Simulation summary

| formula | symmetry | system | method | remark | result |
|---|---|---|---|---|---|
| MnFe₂Ni₉ | P4/mmm | +1% biaxial strain in the (001) plane, other dimensions held | MEAM (force field) | - | E(ε) − E(0) 2.758 meV per atom; average in-plane normal stress (+ tensile, − compressive) 3.835 GPa |
| ScTaO₄ | Pnc2 | +1.6% uniaxial strain along [001] | PBEsol | - | E(ε) − E(0) 1.551 meV per atom; uniaxial tensile stress (negative in compression) 2.732 GPa |
| Al₅InN₆ | P3̄m1 | +1.8% shear strain between [1-100] and [0001] | LDA | - | E(ε) − E(0) 1.533 meV per atom; shearing stress (τ) 3.121 GPa |
| NiO | - | two-dimensional structure, +1% biaxial strain in its plane | rigid-ion Morse (force field) | - | E(ε) − E(0) 4.110 meV per atom; average in-plane stress σ_2D (+ tensile, − compressive) 1.590 N/m |
| InAlO₃ | Cm | -2% biaxial strain in the (001) plane | PBEsol | - | E(ε) − E(0) 5.720 meV per atom; average in-plane normal stress (+ tensile, − compressive) -3.797 GPa |
| Ni₄TiSiO₈ | F4̄3m | +0.8% uniaxial strain along [001] | rigid-ion Morse (force field) | - | E(ε) − E(0) 0.351 meV per atom; uniaxial tensile stress (negative in compression) 1.395 GPa |
| chalcopyrite CuInSe₂ | I4̄2d | +0.8% biaxial strain in the (100) plane | PBEsol | - | E(ε) − E(0) 0.486 meV per atom; average in-plane normal stress (+ tensile, − compressive) 0.481 GPa |
| Zn₂STe | P3m1 | +3.38% shear strain between [1-100] and [11-20] | LDA | - | E(ε) − E(0) 2.128 meV per atom; shearing stress (τ) 0.862 GPa |
| WC-type TaN | - | -4.5% biaxial strain in the (0001) plane, other dimensions held | PET-MAD-S 1.6 (machine-learned potential) | - | E(ε) − E(0) 106.9 meV per atom; average in-plane normal stress (+ tensile, − compressive) -40.01 GPa |
| In₂PAs | Pmn2₁ | +0.75% shear strain between [010] and [001] | PBEsol | - | E(ε) − E(0) 0.112 meV per atom; shearing stress (τ) 0.176 GPa |
| B2 RuAl | Pm3̄m | +2.4% biaxial strain in the (001) plane | MACE-MPA-0 (machine-learned potential) | - | E(ε) − E(0) 18.58 meV per atom; average in-plane normal stress (+ tensile, − compressive) 8.725 GPa |
| MgZnO₂ | P3m1 | +1% biaxial strain in the (0001) plane | rigid-ion Morse (force field) | - | E(ε) − E(0) 1.022 meV per atom; average in-plane normal stress (+ tensile, − compressive) 1.327 GPa |
| Cs₂O₆IBr | Cm | -1% biaxial strain in the (001) plane | PBEsol | - | E(ε) − E(0) 0.591 meV per atom; average in-plane normal stress (+ tensile, − compressive) -0.344 GPa |
| In₂AlGaMg₂O₈ | Pm | +2% uniaxial strain along [001] | PBE | - | E(ε) − E(0) 2.380 meV per atom; uniaxial tensile stress (negative in compression) 3.389 GPa |
| AgAlB₄C₄ | P2/m | +0.5% uniaxial strain along [001] | PBE | - | E(ε) − E(0) -0.006 meV per atom; uniaxial tensile stress (negative in compression) 0.494 GPa |
| BiTaTe₄ | Pmn2₁ | +1.6% biaxial strain in the (001) plane | PBE+D3(BJ) | - | E(ε) − E(0) 2.630 meV per atom; average in-plane normal stress (+ tensile, − compressive) 0.965 GPa |
| SnPt₄Se₁₀ | - | two-dimensional structure, +3% biaxial strain in its plane | GFN1-xTB (tight binding) | - | E(ε) − E(0) 15.77 meV per atom; average in-plane stress σ_2D (+ tensile, − compressive) 2.027 N/m |
| WSSe | P3̄m1 | -0.75% uniaxial strain along [11-20] | CHGNet 0.3.0+D3(BJ) (machine-learned potential) | - | E(ε) − E(0) 0.250 meV per atom; uniaxial tensile stress (negative in compression) -0.609 GPa |
| W₃MoO₁₂ | Cm | -2.4% uniaxial strain along [100] | r²SCAN | - | E(ε) − E(0) 4.630 meV per atom; uniaxial tensile stress (negative in compression) -4.399 GPa |
| Be₄La₂YScO₁₀ | P1 | -1% uniaxial strain along [001] | PET-OMat-S (machine-learned potential) | - | E(ε) − E(0) 0.454 meV per atom; uniaxial tensile stress (negative in compression) -1.229 GPa |
| Co₄GeSi₃ | R3 | +1.12% shear strain between [11-20] and [0001] | GFN1-xTB (tight binding) | - | E(ε) − E(0) 0.360 meV per atom; shearing stress (τ) 0.898 GPa |
| Mg₂TiSiO₆ | R3 | +1.2% uniaxial strain along [11-20] | PET-OMat-S (machine-learned potential) | - | E(ε) − E(0) 1.179 meV per atom; uniaxial tensile stress (negative in compression) 3.328 GPa |
| Sc₃InAl₃N₇ | I4mm | +6.75% shear strain between [110] and [001] | PET-OMat-S+D3(BJ) (machine-learned potential) | - | E(ε) − E(0) 24.14 meV per atom; shearing stress (τ) 11.22 GPa |
| Co7Ni | Pmm2 | +1.5% biaxial strain in the (001) plane, other dimensions held | PET-OMat-S (machine-learned potential) | - | E(ε) − E(0) 6.070 meV per atom; average in-plane normal stress (+ tensile, − compressive) 5.937 GPa |
| BeGa₂O₄ | P2₁/m | +1.2% biaxial strain in the (001) plane | GFN1-xTB (tight binding) | - | E(ε) − E(0) 1.977 meV per atom; average in-plane normal stress (+ tensile, − compressive) 2.215 GPa |
| Ni5Au2 | C2/m | -1% biaxial strain in the (001) plane | EAM (force field) | - | E(ε) − E(0) 1.214 meV per atom; average in-plane normal stress (+ tensile, − compressive) -1.595 GPa |
| Fe₂Pt₃Ni₃ | Cmmm | +3% uniaxial strain along [010] | EAM (force field) | - | E(ε) − E(0) 3.029 meV per atom; uniaxial tensile stress (negative in compression) 2.730 GPa |
| SrBaZr₂O₆ | P4/mmm | +1.5% uniaxial strain along [100] | rigid-ion Morse (force field) | - | E(ε) − E(0) 3.453 meV per atom; uniaxial tensile stress (negative in compression) 4.921 GPa |
| thortveitite-type In₂Si₂O₇ | - | +1.5% biaxial strain in the (100) plane | PET-OMAD-S (machine-learned potential) | - | E(ε) − E(0) 3.695 meV per atom; average in-plane normal stress (+ tensile, − compressive) 3.238 GPa |
| γ-TiCu | - | +2.25% biaxial strain in the (001) plane, other dimensions held | EAM (force field) | - | E(ε) − E(0) 9.492 meV per atom; average in-plane normal stress (+ tensile, − compressive) 4.232 GPa |
| Ru₄GeSi₃ | R3 | -4.5% biaxial strain in the (0001) plane | r²SCAN | - | E(ε) − E(0) 82.83 meV per atom; average in-plane normal stress (+ tensile, − compressive) -23.01 GPa |
| La2Mn3Ir3Ge4 | P2/m | +0.75% biaxial strain in the (001) plane | PBEsol | doubtful | E(ε) − E(0) 1.545 meV per atom |